- fourth intermediate in the aqueous cleavage of the Si-N bond of Si(NHSiH3)2F-NHSiH3 (a cluster model of silicon nitride) by HF with HCl, 3 further explicit waters, etchant at 1 mol/L, its parts already together, associative path; at this point: adduct: B3LYP-D4/C-PCM Si-N bond distance (bond to the leaving group) 1.979 Å, silicon–oxygen distance in the new bond 1.764 Å, angle between the newly bound group and the leaving group at the reaction center 90 deg
- gaseous Si(NHtBu)2, name: bis(tert-butylamido)silicon: ωB97X-D3(BJ) center–ligand internuclear distance R(Si–N) 1.723 Å, θ(N–Si–N) 98 deg
- second intermediate in the aqueous cleavage of the Si-N bond of Si(NH2)3-N(SiH3)2 (a cluster model of silicon nitride) by H3PO4 with H3O⁺, 3 further explicit waters, etchant at 1 mol/L, its parts already together, associative path; at this point: adduct: B3LYP-D4/C-PCM Si-N bond distance (bond to the leaving group) 1.722 Å, silicon–oxygen distance in the new bond 1.643 Å, angle between the newly bound group and the leaving group at the reaction center 116 deg
- the second transition state in the aqueous cleavage of the Si-N bond of Si(OH)2-NH in the ring Si(OH)2NH(SiH2NH)2 (a cluster model of silicon nitride) by HF with H3O⁺, 3 further explicit waters, etchant at 1 mol/L, its parts already together, associative path; at this point: H transfer: B3LYP-D4/C-PCM Si-N bond distance (bond to the leaving group) 1.983 Å, imaginary frequency magnitude 847 1/cm
- fourth transition state in the aqueous cleavage of the Si-N bond of SiF3-NHSiH3 (a cluster model of silicon nitride) by NH2O⁻, 3 further explicit waters, etchant at 1 mol/L, associative path; at this point: H transfer: B3LYP-D4/C-PCM Si-N bond distance (bond to the leaving group) 1.790 Å, imaginary frequency magnitude 855 1/cm
- the first transition state in the aqueous cleavage of the Si-N bond of Si(OSiH3)2(OH)-NHSiH3 (a cluster model of silicon oxynitride) by H3PO4, 3 further explicit waters, etchant at 1 mol/L, associative path; at this point: Si-O forms: B3LYP-D4/C-PCM Si-N bond distance (bond to the leaving group) 1.855 Å, imaginary frequency magnitude 66 1/cm, forming Si–O bond distance 2.449 Å, angle between the forming bond and the leaving-group bond 177 deg
- intermediate in the aqueous cleavage of the Si-N bond of Si(CH2SiH3)(OH)2-NHSiH3 (a cluster model of SiCN) by acid hydrolysis with H3O⁺, 3 further explicit waters, etchant at 1 mol/L, associative path; at this point: adduct: B3LYP-D4/C-PCM Si-N bond distance (bond to the leaving group) 1.979 Å
- the third intermediate in the aqueous cleavage of the Si-N bond of Si(NHSiH3)2(OH)-NHSiH3 (a cluster model of silicon nitride) by HF with H3PO4, 3 further explicit waters, etchant at 1 mol/L, its parts already together, associative path; at this point: adduct: B3LYP-D4/C-PCM Si-N bond distance (bond to the leaving group) 1.989 Å, silicon–fluorine distance in the new bond 1.711 Å, angle between the newly bound group and the leaving group at the reaction center 89 deg